First-principles data

Task: estimate the B2GP-PLYP-D3(BJ)//ωB97X-D3(BJ) result for gaseous Pd(NH2)(hfac) (name: amido(hexafluoroacetylacetonato)palladium).
Answer: singlet–triplet splitting ΔE_ST (triplet minus singlet, no ZPE) 0.39 eV

Task: estimate the ωB97M-V//ωB97X-D3(BJ) result for gaseous Co(EtCp)(OH)⁺ (singlet, cation of: (ethylcyclopentadienyl)(hydroxo)cobalt) (remark: the triplet is spin-contaminated, so the true gap may differ much; a ground state's spin is unsure).
Answer: singlet–triplet splitting ΔE_ST (triplet minus singlet, no ZPE) 0.13 eV